Calculated properties

Formula, Method, Result
"elementary germanium diffusion step from O to O past Si⁴⁺ at the interface of SiO2 with (110)-oriented silicon (structural model A, site 8, Si-O-Si bridges of 129° and 153°)", HSE06, formation energy relative to the atom in crystalline Si 3.84 eV; energy change in the hop -0.100 eV; migration barrier 0.469 eV
O-covered Pt(111) under a strain of -3.5%, PET-MAD (a learned potential), O adsorption energy at 1/4 ML -1.83 eV; O adsorption energy from 1/4 to 1/2 ML -0.868 eV; O adsorption energy from 1/2 to 1 ML 0.531 eV; upright O vibration at 1/4 ML 495 cm⁻¹
grain boundary on the (11-21) plane in Ru, "LDA (CP2K, on a learned potential's structure)", specific resistance 0.4116 fΩ m²
the insertion of SiF2 into H3C-SnH3, CCSD(T) at the basis limit, insertion barrier 102.96 kJ/mol; reaction energy -177.38 kJ/mol; singlet-triplet gap of the attacker 313.84 kJ/mol